## InTi₆Sb (space group Amm2)
DFT (r2SCAN) results
maximum local magnetic moment: 0.94 μ_B
Js: 0.00 T
modulus of the electron spin polarization P(EF): 0.00 %
ferromagnetic stabilization energy relative to the lowest competing magnetic order: -35 meV per magnetic atom